| formula | symmetry | functional | orientationally averaged effective hole mass (harmonic average) [m_0] |
|---|---|---|---|
| CsMg3ZnPAs2 | Pmm2, No. 25 | TPSS | 0.407 |